SevenNet-l3i5 (machine-learned potential) run on SrY2O4 [Pnma] finished: formation energy per atom = -3.32 eV per atom